trigonal Cu$_{2}$Ag$_{3}$Co (P3m1, #156) was studied in BEEF-vdW, where its net spin moment equals 0.27 μB per atom. the (001) triclinic Zn$_{2}$CuP$_{2}$O$_{8}$ surface (P$\bar{1}$, #2) (18.4 Å thick film) was studied in r2SCAN+D3(BJ), where its net spin moment equals 0.08 μB per atom. monoclinic GaZnFe$_{4}$ (C2/m, #12) was studied in PBEsol, where its net spin moment equals 1.46 μB per atom. The (10-10) surface of KCoCl3 (P63/mmc) (17.7 Å film) was studied in r²SCAN, where its net spin moment equals 0.60 μB per atom. Within HSE06, triclinic Ga$_{2}$RuFe$_{3}$ (P1, #1) is found to have a net spin moment of 1.58 μB per atom. the (001) monoclinic CoRh$_{4}$ surface (C2/m, #12) (16.8 Å thick film) was studied in r²SCAN, where its net spin moment equals 0.81 μB per atom. rhombohedral SnFeLa$_{2}$O$_{6}$ (R$\bar{3}$, #148) was studied in r2SCAN+rVV10 (remark: not the ground state), where its net spin moment equals 0.40 μB per atom. the (10$\bar{1}$0) hexagonal MnTi$_{6}$P$_{2}$ surface (P$\bar{6}$2m, #189) (5.9 Å thick film) was studied in PBEsol, where its net spin moment equals 0.36 μB per atom. The (110) surface of Rh3Co7 (Amm2) (3.9 Å film) was studied in HISS, where its net spin moment equals 1.80 μB per atom. Within PBEsol+U, Pb2UCoO6 (Fm-3m) is found to have a net spin moment of 0.30 μB per atom. the (311) cubic Mn$_{3}$Ge surface (Pm$\bar{3}$m, #221) (5.4 Å thick film) was studied in r²SCAN, where its net spin moment equals 2.86 μB per atom. the (111) AuCu3-type Sn$_{3}$U surface (5.2 Å thick film) was studied in HSE06 (remark: not the ground state; doubtful), where its net spin moment equals 0.76 μB per atom. the (100) tetragonal FeMnBaP$_{2}$ surface (I$\bar{4}$m2, #119) (7.6 Å thick film) was studied in r2SCAN+rVV10, where its net spin moment equals 0.95 μB per atom. Within PBEsol, the (100) tetragonal Cu$_{2}$Rh$_{5}$Mn surface (I4/mmm, #139) (3.8 Å thick film) is found to have a net spin moment of 0.21 μB per atom. cubic SnCo (Pm$\bar{3}$m, #221) was studied in OFR2, where its net spin moment equals 0.41 μB per atom. Within PBEsol, the (100) tetragonal RuSr$_{2}$LiO$_{6}$ surface (I4/m, #87) (5.4 Å thick film) is found to have a net spin moment of 0.10 μB per atom. the (100) AlCr$_{2}$B$_{2}$ MAB phase surface (7.3 Å thick film) was studied in PBEsol, where its net spin moment equals 0.32 μB per atom. hexagonal Ni$_{5}$Pd (P$\bar{6}$2m, #189) was studied in v2-sregTM, where its net spin moment equals 0.61 μB per atom. the (11$\bar{2}$0) rhombohedral Cu$_{4}$Ag$_{2}$Ni surface (R3m, #160) (4.0 Å thick film) was studied in PBEsol, where its net spin moment equals 0.08 μB per atom. A (100)-oriented surface of thulium iron silicide TmFe4Si2 (P42/mnm, #136) (thickness t = 3.5 Å) was studied in PBEsol, where its net spin moment equals 1.18 μB per atom. Within HSE06, monoclinic NiCuSrF$_{6}$ (C2, #5) is found to have a net spin moment of 0.33 μB per atom. the (11$\bar{2}$0) trigonal CrMgF$_{6}$ surface (P312, #149) (12.0 Å thick film) was studied in HSE06, where its net spin moment equals 0.25 μB per atom. Within BLYP, the (110) tetragonal ZnCoY$_{2}$ surface (P4/mmm, #123) (4.8 Å thick film) is found to have a net spin moment of 0.00 μB per atom. the (11$\bar{2}$0) hexagonal NiRh$_{3}$Ru$_{4}$ surface (P$\bar{6}$m2, #187) (6.7 Å thick film) was studied in r2SCAN+rVV10, where its net spin moment equals 0.44 μB per atom.